First-principles data

## SnGeSi4 (space group I-4m2)
DFT (PBEsol) results
remark: without LO-TO splitting
top zone-centre optical mode: 462 cm^-1

## KGaPo2 (space group I4/mcm)
HSE06 hybrid DFT results
remark: without LO-TO splitting
top zone-centre optical mode: 203 cm^-1

## Mg2CdZnO4 (space group P3m1)
r2SCAN meta-GGA results
remark: without LO-TO splitting
top zone-centre optical mode: 641 cm^-1

## LaSc2S3 (space group P-3m1)
DFT (PBEsol) results
remark: without LO-TO splitting
top zone-centre optical mode: 317 cm^-1